Calculations on the aqueous half-reaction [WO2Cl2(OH)2]²⁻ + e⁻ ⇌ [WO3Cl2]³⁻ + H2O with ωB97M-V/SMD//B3LYP-D4 with 12 explicit outer waters (remark: the method's mean absolute error on like measurements is 0.19 V; a species may have a lower form) yield a standard reduction potential vs SHE of -1.68 V.
Calculations on aqueous [Fe(C3H4N2)(H2O)5]³⁺ + e⁻ → [Fe(C3H4N2)(H2O)5]²⁺ (ligand, in any protonation state: pyrazole) with PBE0-D3(BJ)/SMD//B3LYP-D4 with 12 explicit outer waters (remark: the method's mean absolute error on like measurements is 0.19 V) yield a standard reduction potential vs SHE of 0.96 V.